hafnon (hafnium silicate), point defect Fe_Hf, charge -2, spin 2, about D2d symmetry, nucleus: O with 1 Si at 1.63 Å and 2 Hf at 2.08 to 2.32 Å, 4.56 Å from the atom with the most spin, mean of 4 alike
functional: r2SCAN on HSE06 geometries
remark: in a test radical the isotropic part was over 25% off the all-electron value
isotropic ¹⁷O hyperfine coupling a: -0.57 MHz
axial ¹⁷O hyperfine coupling b (A∥ = a + 2b): -0.17 MHz

CoCp2 adsorbed on aminated monoclinic HfO2(001), with 3.8 bridging NH2 and 3.8 bridging OH per nm², 0.95 intact molecules per nm²
functional: r2SCAN+rVV10
remark: not checked against measurements; the surface is metastable, as it has a lower form
adsorption energy (negative if bound): -0.68 eV

4H-SiC [P63mc], W on C's site, 4H polytype, hexagonal (h) C site, charge +2, W relaxed off the site, like an interstitial beside a vacancy, no free-carrier scattering, 1e20 defects/cm³, averaged over directions
functional: PBEsol (partly with r2SCAN force constants) + T-matrix and Boltzmann transport
remark: the same calculation in r2SCAN missed its lab check on dopants that give free carriers; from a small supercell, whose images affect the defect strongly
lattice thermal conductivity at 300 K (with only the defect's mass change): 127 W/(m K)

monoclinic zirconia, point defect Ir_Zr, charge -3, atom: Zr with 7 O at 2.09 to 2.29 Å and 1 Ir at 2.68 Å, 2.7 Å from the defect
functional: PBEsol ΔSCF on r2SCAN geometries
remark: such values missed their lab check, which had only other elements
core-level Zr 3d binding-energy shift (relative to the perfect crystal): -1.13 eV